Computed values

Q: What does the study of a defect (r2SCAN, against HSE06's band edges) give for a Ni-for-Cu substitution in orthorhombic Li3CuS2 (space group No. 72)?
A: The formation energy of the defect with the Fermi level at mid-gap, under growth conditions that favour it is 1.08 eV.

Q: What does HSE06 give for orthorhombic HgBeF4 (space group No. 31)?
A: The calculated VBM–CBM gap is 4.27 eV.

Task: estimate the r²SCAN result for trigonal Ba2SrMg2Cu2P4 (10-13) (space group No. 164).
Answer: specific surface energy 0.68 J/m²

Task: estimate the r2SCAN+rVV10 result for cubic Be10Ge3Te16 (100) (space group No. 218) (remark: may be polar).
Answer: specific surface energy 0.66 J/m²

Q: What does r²SCAN give for the (31-6) surface of AcRhSi3 (space group C2/m)?
A: The work function is 3.53 eV.

Q: What does r²SCAN give for tetragonal Pd9Au2Hg2InSb2 (space group No. 99)?
A: The density is 12.97 g/cm³, the decomposition energy ΔE_d (compound minus competing phases) is 64 meV atom⁻¹, the E_coh is 3.57 eV per atom and the density of states at the Fermi level is 0.51 per eV per atom.

Q: What does r²SCAN give for rhombohedral LuNpS2 (space group No. 166)?
A: The net spin moment is 1.14 μB per atom.

Task: estimate the r²SCAN result for orthorhombic CsPt3O6 (001) (space group No. 63).
Answer: specific surface energy 0.29 J/m²

Task: estimate the r²SCAN result for ScFePt2 (space group I4/mmm).
Answer: volume per atom 15.5 Å3/atom

Task: estimate the HSE06 result for monoclinic K2S11 (space group No. 5).
Answer: calculated VBM–CBM gap 2.45 eV

Q: What does r²SCAN give for triclinic MgNbO3 (121) (space group No. 2)?
A: The specific surface energy is 1.26 J/m².

Q: What does r²SCAN give for trigonal NiCu2Be3 (space group No. 164)?
A: The shear modulus of elasticity is 80 GPa and the elastic modulus is 208 GPa.